formula  symmetry  system  functional  remark  result
trigonal Pd₅CuSn₆  P3̄m1  in the unit cell of Au₅CuSn₆  PBE  -  density of states within about 0.4 eV of the Fermi level 0.537 states/eV per atom
orthorhombic ScB₇P₈  Pmm2  -  rev-vdW-DF2  -  density of states within about 0.4 eV of the Fermi level 0.193 states/eV per atom
orthorhombic ordered Ti₅Ge₂.₅Si₀.₅  Amm2  (100)-plane biaxial strain: +3%, cell clamped out of plane  PBE  -  density of states within about 0.4 eV of the Fermi level 0.737 states/eV per atom
Sb  P4/mmm  -  PBE  doubtful  density of states within about 0.4 eV of the Fermi level 0.586 states/eV per atom; energy relative to the Pm-3m structure -5.94 meV/atom